Task: estimate the r2SCAN result for SnCSi3 [Cm] (remark: doubtful: the cell and its end members may not have kept one structure).
Answer: energy of mixing from Sn2Si3 and C2Si3 in the Cm structure -29.19 meV/atom